First-principles data

Q: What does GGA-PBE give for CsCl-type ZrRu (biaxial ε∥ = -3%, (001) plane)?
A: The electronic DOS in a window of about ±0.2 eV centered on the Fermi energy is 0.355 states/eV per atom, the ħω_p (directional average) is 5.135 eV, the Drude plasma frequency for light polarized in the basal plane is 5.197 eV, the intraband plasma frequency ωp (E ∥ c) is 5.008 eV, the bulk resistivity × MFP, directional mean is 13.62 10⁻¹⁶ Ω m² and the basal-plane ρλ is 14.41 10⁻¹⁶ Ω m².

Q: What does HSE06@PBE give for GaAlN₂ (space group P4/mmm, no. 123) (under an applied pressure of 10 GPa)?
A: The computed Eg is 2.66 eV.

Task: estimate the GLLB-SC result for MgCdSe₂ (space group P3m1, no. 156).
Answer: effective mass of electrons 0.17 m_0

Task: estimate the RPBE result for cuprite (red copper oxide) (+1% biaxial strain in (001), no Poisson relaxation).
Answer: effective mass of electrons 0.94 m_0
Measurements on unstrained Cu2O (Pn-3m) find an electron mass of 1 m_e.